Simulation summary

1. amorphous In-Ga-Zn oxide (In:Ga:Zn = 1:3:6), O atom (neighbours Zn at 1.98 Å (which has 4 O), Zn at 1.99 Å (4 O), Zn at 2.01 Å (4 O), In at 2.18 Å (3 O); 1.54 Å from the defect) at an O vacancy (charge 0; the missing O was bonded to 1 In, 1 Ga and 2 Zn; nearest metals In at 1.6 Å, Ga at 1.9 Å, Zn at 2.1 Å, Zn at 2.1 Å and Zn at 3.5 Å): LAK ΔSCF on r2SCAN geometries (remark: not checked against measurements; a learned potential made the glass) core-level O 1s binding-energy shift (relative to its element's mean in the defect-free film) -0.05 eV
2. OsAl (Pm-3m), Ir migration by the vacancy mechanism, on Al's site, paired with a vacancy of Al, rich limits set by the pure elements or spontaneous vacancies, ignoring other compounds: optB86b-vdW on r2SCAN geometries (remark: the same calculation in r2SCAN missed its lab check; an upper bound; diffusion in real samples may be far faster) activation energy of diffusion with equilibrium vacancies (Os-rich) 5.47 eV, activation energy of diffusion with equilibrium vacancies (Al-rich) 6.21 eV
3. 5-layer WSe₂ with AbA BaB AcA CbC BcB stacking, sites lettered from the bottom, anions in capitals: rev-vdW-DF2 (remark: not checked against measurements; sensitive to the choice of valence shells) interlayer binding energy (per interface) 22.80 meV/Å²
4. gas-phase ligand exchange Ir(hfac)(CO)2 + Si2H6 → IrH(CO)2 + CF3C(O)CHC(CF3)OSiH2SiH3, hfac: hexafluoroacetylacetonate: ωB97X-D3(BJ) reaction entropy at 298 K and 1 bar 46.9 J/(mol K), zero-point contribution to the reaction enthalpy -0.7 kJ/mol
5. Cl:Si₀.₅Ge₀.₅(100)-(2×1) with both atoms of every dimer singly Cl-terminated, Si atom (in H2ISi; bonded to 2 H and I, and to Cl of the surface) of reacted SiH2I2 (split into ClH2ISi (with Cl from the slab, with no bond to the surface) and I (on Ge)), coverage 0.82 per nm²: r2SCAN ΔSCF on r2SCAN+rVV10 geometries (remark: its lab check passed, but had no case like this; one random arrangement of the alloy; other products may be lower) core-level Si 2p3/2 binding energy (from the vacuum level of the adsorbate-free surface, calibrated to one measured line) 107.29 eV, core-level Si 2p3/2 binding-energy shift (relative to the substrate's own line) 1.98 eV, initial-state part of the Si 2p3/2 shift (relative to the substrate's own line) 0.09 eV, final-state (screening) part of the Si 2p3/2 shift (relative to the substrate's own line) 1.89 eV
6. reaction CO2* → CO* + O* on Ru/Si-terminated CsCl-type RuSi(110) precovered with 6.2 CO per nm², 0.97 nm² cell: RPBE//rev-vdW-DF2 (remark: not checked against measurements) reaction energy (each species adsorbed separately) -0.13 eV
7. hexagonal BN (P6₃mc, no. 186), wurtzite structure, in shear on (0001) along [2-1-10], other stresses relaxed: r2SCAN volume change (at 21% shear strain) 0.9 %, volume change (at 24.5% shear strain) 1.2 %, volume change (at 28% shear strain) 1.8 %, volume change (at 28.4% shear strain) 1.9 %
8. hcp-Ru STGB (11-23)[1-100] with Cr solute, substituting for Ru 0.6 Å from the boundary plane, one solute atom per 0.83 nm²: r2SCAN (remark: this method missed its lab check) segregation energy from a substitutional site in bulk Ru (negative if bound) -0.29 eV